DFT results

We ran r2SCAN+rVV10 on CaIrSn in P4/nmm and found that its mean atomic volume is 23 Å^3/atom. When Sb2SiO5 in C2/c is calculated with DFT-HSE06, the mean atomic volume is 14 Å^3/atom. When MgIn2SnSb4 in I-42m is calculated with HSEsol, the mean atomic volume is 34 Å^3/atom. We ran r2SCAN+rVV10 on MgRh2 in Pnma and found that its mean atomic volume is 14 Å^3/atom. We ran DFT-r2SCAN on ZrSi2-type LuGe2 and found that its mean atomic volume is 20 Å^3/atom. We ran r2SCAN+U on Cu3MgFe2O8 in C2/m and found that its mean atomic volume is 10 Å^3/atom. We ran r2SCAN+rVV10 on Ba2CaRh in C2/m and found that its mean atomic volume is 42 Å^3/atom. When Mg30ZnMnO32 in P4/mmm is calculated with r2SCAN+U, the mean atomic volume is 9 Å^3/atom.